{"compound": "AlH3(N(CH3)3)/Mo(110) precovered with Cl at a density of 8.0 nm⁻²", "system": "surface cell area 1.12 nm²", "method": "rev-vdW-DF2", "remark": "the layer rearranges into a higher form than its reference, and a lower one may exist; it may split as it lands", "shortest bond from adsorbate Al to surface Mo [Å]": 2.65, "shortest bond from adsorbate H to surface Mo [Å]": 1.83, "Al-N bond length within the adsorbate [Å]": 2.03, "C-N bond length within the adsorbate [Å]": 1.49, "longest Al-H bond length within the adsorbate [Å]": 1.94}
{"compound": "indium zinc oxide (amorphous, 1 In per 1 Zn)", "system": "O atom (bonded to 3 In and 1 Zn; to 3 In without the defect; 3.61 Å from the defect) at interstitial H (charge -1; as a hydroxyl; nearest metals Zn at 2.6 Å, Zn at 2.6 Å, In at 2.7 Å, In at 2.7 Å and Zn at 3.0 Å)", "method": "LAK on r2SCAN geometries", "remark": "such values missed their lab check; a learned potential made the glass; it may ionize in a larger cell; metals trap two of the electrons, and in HSE06 such forms are almost never as stable as charge +1; includes a lasting rearrangement of the glass", "quadrupole coupling C_Q of ¹⁷O [MHz]": 4.94}
{"compound": "RuAl(110) with 1.0 chlorine atoms per square nanometre on the terrace", "system": "etch step *Ru + *Cl → RuCl(g) (the Ru is an adatom, and takes Cl from the terrace), 1.00 nm² surface cell", "method": "r2SCAN+rVV10", "remark": "not checked against measurements; its electronic state is in doubt; r2SCAN+rVV10's magnetism here may be an artefact; the open-shell product is less sure", "overall barrier (largest rise from any state to a later one, desorption included) [eV]": 5.40}
{"compound": "diamond-cubic Ge", "space_group": "Fd-3m", "system": "N on Ge's site next to interstitial O, net spin 0 μB at charge +1 and 1 μB at charge 0", "method": "HISS", "remark": "one vibration describes it poorly; such barriers missed their lab check, and real ones can be far lower", "classical capture barrier from the configuration-coordinate curves (hole capture at charge 0) [eV]": 0.06, "Marcus capture barrier (hole capture at charge 0) [eV]": 0.02}
{"compound": "nickel disilicide", "space_group": "#225", "system": "C1 fluorite lattice, fully relaxed shear along [110] on the (001) plane", "method": "r2SCAN meta-GGA", "remark": "past the peak, where the crystal may have given way; past the first instability in r2SCAN", "true shear stress (at 40.2% shear strain) [GPa]": 11.6}
{"compound": "tungsten trioxide", "space_group": "#14", "system": "Mn interstitial defect", "method": "r2SCAN meta-GGA", "distance from the Mn atom to its nearest neighbour, O (charge +4) [Å]": 1.90, "distance from the Mn atom to its nearest neighbour, O (charge +3) [Å]": 1.95, "distance from the Mn atom to its nearest neighbour, O (charge +2) [Å]": 2.09}
{"compound": "monoclinic HfO2", "space_group": "P21/c", "system": "Rh on Hf's site, charge -2, spin 1/2, about C1 symmetry, nucleus: O with 2 Hf at 2.00 to 2.09 Å and 1 Rh at 2.12 Å, 2.12 Å from the atom with the most spin", "method": "HSE06 hybrid DFT", "principal ¹⁷O hyperfine value (smallest in size) [MHz]": -17.2, "principal ¹⁷O hyperfine value (middle in size) [MHz]": -17.3, "principal ¹⁷O hyperfine value (largest in size) [MHz]": -24.0, "core-polarization part of the isotropic ¹⁷O hyperfine coupling [MHz]": 0.95}
{"compound": "bare hexagonal La2O3(0001)", "system": "O atom (bonded to H and C, and to La of the surface; donating an H bond to O) of intact adsorbed hexafluoroacetylacetone (enol), coverage 0.83 per nm²", "method": "HSE06 ΔSCF on r2SCAN+rVV10 geometries", "remark": "its lab check passed, but had no case like this; the substrate's O line converged slowly; a little less sure, as it converged slowly", "core-level O 1s binding-energy shift (relative to the substrate's own line) [eV]": 4.30}
{"compound": "Ru(acac)2(CO)2 adsorbed on Ru(10-15) precovered with 5.9 Al per nm²", "system": "1.69 nm² cell, acac: acetylacetonate", "method": "rev-vdW-DF2", "net Bader charge on the adsorbate [e]": -3.96, "work function change on adsorption [eV]": -0.86, "highest harmonic wavenumber of the adsorbate [cm-1]": 3102}
{"compound": "binding equilibrium C6H5O7³⁻ + [Ge(H2O)4]²⁺ ⇄ [Ge(C6H5O7)]⁻ + 4 H2O (aqueous)", "system": "ligand, in any protonation state: citrate", "method": "ωB97M-V/C-PCM//B3LYP-D4 with no outer waters", "remark": "the same calculation in ωB97M-V/SMD missed its lab check", "log10 of the binding constant at 25 °C": 60.3}
{"compound": "a single Ir adatom at a close-packed step of Nb(110)", "method": "transition-state theory on RPBE with PBEsol's prefactor", "remark": "the same calculation in r2SCAN+rVV10 missed its lab check on barriers; the adatom is metastable, as it's lower once it enters or rearranges the surface; the slab's magnetism may be an artefact; the prefactor is assumed, and may be tenfold off", "rate per path of descending the step by exchange (25 °C) [s⁻¹]": 400, "rate per path of descending the step by exchange (100 °C) [s⁻¹]": 32000, "rate per path of descending the step by exchange (250 °C) [s⁻¹]": 4.7e+06, "rate per path of descending the step by exchange (400 °C) [s⁻¹]": 7.4e+07}
{"compound": "amorphous In-Zn oxide (In:Zn = 1:2)", "system": "Zn atom (bonded to 4 O; 3.92 Å from the defect) at an O vacancy with two H 4.1 and 4.2 Å away (charge 0; as two H on metals; the missing O was bonded to 4 In; the metals nearest to the vacant site are In at 2.3 Å, In at 2.6 Å, In at 2.6 Å, In at 2.8 Å and Zn at 3.0 Å)", "method": "r2SCAN meta-GGA", "remark": "such values missed their lab check; a learned potential made the glass; the sign means little, as η is near 1", "quadrupole coupling C_Q of ⁶⁷Zn [MHz]": 15.6, "field-gradient asymmetry η": 0.90}
{"compound": "silicon carbodiimide nitride", "space_group": "#41", "system": "Co substituting for C", "method": "r2SCAN with HSE06 band edges", "remark": "this method missed its lab check on levels", "zero phonon line (hole capture at charge -1) [eV]": 3.12, "relaxation energy (hole capture at charge -1) [eV]": 1.06, "mean phonon energy (hole capture at charge -1) [meV]": 54, "classical barrier to nonradiative capture (hole capture at charge -1) [eV]": 1.00, "emission width at 300 K (hole capture at charge -1) [eV]": 0.64}
{"compound": "zinc-blende ZnS", "system": "K interstitial defect", "method": "HSE06 hybrid DFT", "remark": "a lower state may be missing; a further charge may be stable; this method missed its lab check", "highest stable charge [e]": 1, "lowest stable charge [e]": 0.00}
{"compound": "iridium monosilicide", "space_group": "#62", "system": "P interstitial defect, energetically most favorable site, P from gaseous P2 dislodges Si and takes its place, 6 Ir and 2 Si around P, host Si moved off regular sites", "method": "r2SCAN meta-GGA", "remark": "not checked against measurements; the lowest interstitial has a host atom off its site, which may take a high barrier to reach; in the undisturbed crystal it would dissolve less, bind to vacancies more strongly and perhaps move faster", "solution energy (without zero-point energy) [eV]": 1.02, "solution energy (with zero-point energy) [eV]": 1.06}
{"compound": "reaction Al(CH3)3* → Al(CH3)2* + CH3* on Al-terminated θ-CuAl2(001) precovered with 3.8 (Cp) per nm²", "system": "surface cell area 1.83 nm²", "method": "harmonic transition-state theory on rev-vdW-DF2", "remark": "this method missed its lab check on clean surfaces' barriers; the surface itself rearranges; the barrier may be far too high, as the path may not begin at the reactant's lowest pose; the layer rearranges into a higher form than its reference, and a lower one may exist; the search may have missed a lower arrangement of the layer", "log10 of the forward rate constant in s⁻¹ (200 °C)": -5.6, "log10 of the forward rate constant in s⁻¹ (300 °C)": -2.6, "log10 of the forward rate constant in s⁻¹ (400 °C)": -0.5}
{"compound": "As vacancy with added F near the interface of Al2O3 on GaAs(001) terminated by Ga", "system": "1.7 Å below interface 1 on the GaAs side, top Al2O3/cation-terminated GaAs(001) interface", "method": "HISS", "remark": "one site in one model; the defect moves or rebonds away from this site; includes a wider rearrangement of the stack; a lower state of another sort isn't counted; not checked against measurements", "binding energy (positive if bound) relative to a free F atom (charge +1 before and after) [eV]": 4.31, "binding energy (positive if bound) relative to a free F atom (Fermi level at the VBM of GaAs) [eV]": 5.23}
{"compound": "gas-phase dissociation MoCl(NCMe)2 → MoCl(NCMe) + MeCN", "system": "NCMe: acetonitrile", "method": "ωB97M-V//ωB97X-D3(BJ)", "remark": "not checked against measurements; a ground state's spin is unsure", "bond dissociation energy at 0 K [eV]": 1.74}
{"compound": "amorphous InGaZnO4 with 6.9 OH per nm²", "system": "band of the bend of OH bonded to two Zn (one mode per cell) at the reacting site after the step O-H* + O-SiH3* → (O)2SiH2* + H2 (earlier: SiH3(NiPr2) binds at O-H and loses NiPr2 as HNiPr2), 1.2 nm² cell", "method": "rev-vdW-DF2", "remark": "not checked against measurements; one small patch, and a learned potential made the glass; the product may have lower forms", "infrared intensity (per cell, field normal to the surface) [km/mol]": 3.4}
{"compound": "zinc-blende indium phosphide", "system": "defect pair of C substituting for P and a P antisite on the In site, +1 charge state, C_3v configuration", "method": "RPBE at r2SCAN's lattice", "remark": "further local modes may be missing", "bond length C-P (at the defect, 64-site cell, one k-point) [Å]": 1.800}
{"compound": "gaseous CoMe(CO)", "system": "name: carbonyl(methyl)cobalt", "method": "binary-encounter-Bethe (BEB) theory on Hartree-Fock orbitals with an ωB97M-V threshold", "remark": "not checked against measurements", "total electron-impact ionization cross section at 10 eV [Å²]": 0.153, "total electron-impact ionization cross section at 12 eV [Å²]": 0.578, "total electron-impact ionization cross section at 15 eV [Å²]": 1.38, "total electron-impact ionization cross section at 20 eV [Å²]": 2.97}
{"compound": "zirconium carbide", "space_group": "#225", "system": "Au substituting for C", "method": "RPBE on r2SCAN geometries", "remark": "not checked against measurements", "solution energy (against bulk Au and diamond) [eV]": 3.63}
{"compound": "zinc-blende gallium arsenide", "space_group": "#216", "system": "Mo substituting for Ga, charge -1, atom: As with 1 Mo at 2.44 Å and 3 Ga at 2.45 Å, 2.4 Å from the defect", "method": "r2SCAN ΔSCF", "remark": "such values missed their lab check; one k-point can split like atoms by about 0.3 eV", "core-level As 3d binding-energy shift (relative to the perfect crystal) [eV]": -0.59, "initial-state part of the As 3d shift (relative to the perfect crystal) [eV]": -0.55, "final-state (screening) part of the As 3d shift (relative to the perfect crystal) [eV]": -0.04}
{"compound": "wurtzite AlN with Ca on 16.7% of the cation sites and Hf on 16.7% of the cation sites", "system": "(0001) film at +1% biaxial strain, one quasi-random Al32Ca8Hf8N48 cell, uniform polarization reversal through the layered hexagonal structure", "method": "HSE06 on r2SCAN+rVV10 geometries", "calculated band gap (at the transition state) [eV]": 1.9}